Calculated properties

## parkerite-type Ni3Bi2Se2
AM05 results
average DOS within approximately ±0.4 eV of the Fermi level: 0.386 states/eV per atom

## Zr2RuPt3Si4 (P-4m2, tetragonal)
SOGGA11 results
average DOS within approximately ±0.4 eV of the Fermi level: 0.348 states/eV per atom

## FeAl2B2 (P4/mbm, tetragonal), Ge_Al, 1 of 16 replaced
GGA-PBEsol results
average DOS within approximately ±0.4 eV of the Fermi level: 0.375 states/eV per atom
spin polarization ratio near the Fermi energy: 0.12 %
max. atomic spin moment m_s: 0.287 Bohr magnetons

## Ti2SnN (P6_3/mmc, hexagonal), Pb_Sn, 1 of 8 replaced
LDA results
average DOS within approximately ±0.4 eV of the Fermi level: 0.642 states/eV per atom

## alpha-Nb2C (Pnma, orthorhombic), Si_C, 1 of 8 replaced
v2-sregTM results
average DOS within approximately ±0.4 eV of the Fermi level: 0.499 states/eV per atom

## La4PtSeS2 (P2/m, monoclinic), neutral V_S (site 1 of 2), supercell of 32 atoms
GAM results
average DOS within approximately ±0.4 eV of the Fermi level: 1.299 states/eV per atom

## Ba4IrRh3Sb4F4 (I-42m, tetragonal)
r²SCAN results
average DOS within approximately ±0.4 eV of the Fermi level: 0.452 states/eV per atom
mixing energy relative to BaRhSbF and BaIrSbF in the P4/nmm structure: -1.029 meV atom⁻¹

## Np4SO3 (Pm-3m, cubic), Se_S, 1 of 4 replaced
r²SCAN results
remark: doubtful
average DOS within approximately ±0.4 eV of the Fermi level: 1.238 states/eV per atom
spin polarization ratio near the Fermi energy: 55.86 %